r2SCAN gives As4Ca3 (P2_1/c, monoclinic) an atomic volume of 24.7 Å^3/atom.